DFT results

formula  space group  system  method  remark  defect formation enthalpy ΔHf [eV]  experiment
Cd5 Hg1 Te6  P3m1  neutral Te vacancy (VTe) (site 1 of 6), supercell size: 36 atoms, reference: pure elements  optB88-vdW  doubtful: it includes the strain energy of another functional's geometry  0.51  -
copper indium selenide (CuInSe₂)  P4̄m2  neutral native Cu interstitial (Cuᵢ), supercell size: 32 atoms, reference: pure elements  r2SCAN  -  1.94  -
half-Heusler MnPtSb  -  neutral Sb-on-Mn antisite defect (SbMn), supercell size: 24 atoms, reference: pure elements  PET-OMat-S (machine-learned potential)  -  0.67  -
Nb1 Se3 Te1 W1  P3m1  neutral Nb vacancy (VNb), supercell size: 24 atoms, reference: pure elements  PET-OMat-S (machine-learned potential)  doubtful: it includes the strain energy of another functional's geometry  4.20  -
Si8 Ti3 Zr1  Amm2  neutral Si vacancy (VSi) (next to 4 Si and 4 Ti), supercell size: 36 atoms, reference: pure elements  r2SCAN  doubtful: it includes the strain energy of another functional's geometry  1.22  -
Ag4 In2 Sb1 Sn1  Pmm2  neutral Ag-on-Sn antisite defect (AgSn), supercell size: 32 atoms, reference: pure elements  MACE-MPA-0 (machine-learned potential)  -  -0.04  -
C4 Mo1 Si3  P3m1  neutral C vacancy (VC) (site 3 of 4), supercell size: 32 atoms, reference: pure elements  PET-OMAD-S (machine-learned potential)  -  1.28  -
Ge1 Si5  Cmc2₁  neutral Si vacancy (VSi) (site 5 of 5), 36-atom simulation cell, Ge-rich chemical potentials  r2SCAN  -  3.69  -
Mo1 N8 Nb7  Pmm2  neutral Nb vacancy (VNb) (site 5 of 5), supercell size: 32 atoms, reference: pure elements  rev-vdW-DF2  doubtful: it includes the strain energy of another functional's geometry  2.53  -
Al1 Ga1 In2 N4  I4̄2m  neutral Ga-on-Al antisite defect (GaAl), supercell size: 32 atoms, reference: pure elements  PET-OMat-S+D3(BJ) (machine-learned potential)  -  1.81  -
face-centered cubic titanium  -  neutral monovacancy (VTi), supercell size: 27 atoms, reference: pure elements  PBEsol  -  2.05  Ti (P63/mmc): vacancy formation energy = 1.27 eV
Au2 Bi1  Fd3̄m  neutral Au vacancy (VAu), 24-atom simulation cell, Au-rich chemical potentials  MACE-MPA-0 (machine-learned potential)  -  0.38  -